According to DFT (r2SCAN), an O atom (neighbours Ga at 1.86 Å (which has 4 O), Ga at 2.08 Å (4 O), In at 2.13 Å (5 O), In at 2.47 Å (6 O); 2.46 Å from the defect) at an O vacancy (charge 0; the missing O was bonded to 1 In and 2 Ga; nearest metals In at 1.8 Å, Ga at 1.8 Å, Ga at 2.7 Å, Ga at 3.0 Å and In at 3.6 Å) in amorphous indium gallium oxide with an atomic In:Ga ratio of 2:1 (remark: such values missed their lab check; a learned potential made the glass; the structure isn't a minimum in HSE06; it may ionize in a larger cell) has a NQCC C_Q for ¹⁷O of 3.95 MHz and an EFG asymmetry parameter η of 0.43.

At the LAK on r2SCAN geometries level, an O atom (of a hydroxyl; neighbours Ga at 1.87 Å (which has 5 O), Ga at 2.14 Å (5 O); H at 0.971 Å; 0.97 Å from the defect) at interstitial H (charge -1; as a hydroxyl; nearest metals Ga at 2.3 Å, Ga at 2.8 Å, Ga at 2.8 Å, Ga at 2.8 Å and Ga at 3.2 Å) in amorphous indium gallium oxide with an atomic In:Ga ratio of 1:5 (remark: such values missed their lab check; a learned potential made the glass; the structure isn't a minimum in HSE06; metals trap two of the electrons, and in HSE06 such forms are almost never as stable as charge +1; the sign means little, as η is near 1) shows a NQCC C_Q for ¹⁷O of 6.36 MHz and an EFG asymmetry parameter η of 0.99.

At the DFT (r2SCAN) level, an O atom (bonded to 2 Ga and 1 Zn; 4.00 Å from the defect) at interstitial H (charge -1; as H on metal; nearest metals Zn at 1.6 Å, Zn at 1.7 Å, Ga at 3.2 Å, Ga at 3.2 Å and Ga at 3.5 Å) in amorphous Ga-Zn oxide (Ga:Zn = 1:1) (remark: such values missed their lab check; a learned potential made the glass; usually not the lowest form at this charge; includes a lasting rearrangement of the glass) shows a NQCC C_Q for ¹⁷O of 3.92 MHz and an EFG asymmetry parameter η of 0.57.

At the HSE06 on r2SCAN geometries level, an O atom (bonded to 2 In and 1 Ga; 2.67 Å from the defect) at interstitial H (charge -1; as H on metal; nearest metals In at 2.0 Å, In at 2.0 Å, Ga at 2.6 Å, Zn at 3.2 Å and In at 3.3 Å) in amorphous In-Ga-Zn-O (In:Ga:Zn = 2:3:1) (remark: such values missed their lab check; a learned potential made the glass; usually not the lowest form at this charge) shows a NQCC C_Q for ¹⁷O of 3.53 MHz.

According to HSE06 on r2SCAN geometries, an O atom (bonded to 1 In, 1 Ga and 1 Zn; 3.44 Å from the defect) at an O vacancy with one H 2.0 Å away (charge -1; as H on metal; the missing O was bonded to 1 In and 2 Ga; the metals nearest to the vacant site are Ga at 1.5 Å, In at 1.6 Å, Ga at 2.3 Å, Ga at 3.3 Å and Zn at 3.6 Å) in amorphous In-Ga-Zn oxide (In:Ga:Zn = 1:4:1) (remark: such values missed their lab check; a learned potential made the glass; metals trap two of the electrons, and in HSE06 such forms are almost never as stable as charge +1) has a NQCC C_Q for ¹⁷O of 4.06 MHz.

At the HSE06 on r2SCAN geometries level, an O atom (bonded to 2 Ga and 1 Zn; 2.68 Å from the defect) at an O vacancy (charge 0; the missing O was bonded to 3 Ga; nearest metals Ga at 1.6 Å, Ga at 1.7 Å, Ga at 2.3 Å, Ga at 3.2 Å and Ga at 3.3 Å) in amorphous gallium zinc oxide with an atomic Ga:Zn ratio of 5:1 (remark: such values missed their lab check; a learned potential made the glass; includes a lasting rearrangement of the glass) shows a NQCC C_Q for ¹⁷O of 6.42 MHz.